Calculations on the complex formed by Si substituting for Zr and Al substituting for Zr in baddeleyite (O2Zr) (charge 0, spin 1/2, about C1 symmetry, nucleus: Zr with 7 O at 2.04 to 2.36 Å, 2.16 Å from the atom with the most spin) with DD-PBE0 on HSE06 geometries (remark: a lower, rearranged state exists) yield a ⁹¹Zr nuclear quadrupole coupling constant (NQCC) of 29.9 MHz and a Voronoi spin population of the atom of -0.004 electrons.
With PBEsol on HSE06 geometries, we obtain for Ag substituting for Hf in ordered Hf0.5Zr0.5O2 (Pc) (polar orthorhombic phase, Hf and Zr in alternate (001) planes, charge +1, spin 1, about C1 symmetry, nucleus: Zr with 7 O at 2.02 to 2.26 Å, 4.37 Å from the atom with the most spin) (remark: not checked against measurements; a lower, rearranged state exists) a ⁹¹Zr nuclear quadrupole coupling constant (NQCC) of -37.1 MHz.
Calculations on a vacant Zr site in O4SiZr (I4_1/amd) (charge -1, spin 1/2, about C1 symmetry, nucleus: Zr with 8 O at 2.11 to 2.29 Å, 4.22 Å from the atom with the most spin) with HSE06 (remark: this charge is never the stable one; the state is in doubt) yield a ⁹¹Zr nuclear quadrupole coupling constant (NQCC) of -21.2 MHz, a quadrupolar asymmetry parameter ηQ of 0.55 and a Voronoi spin population of the atom of 0.000 electrons.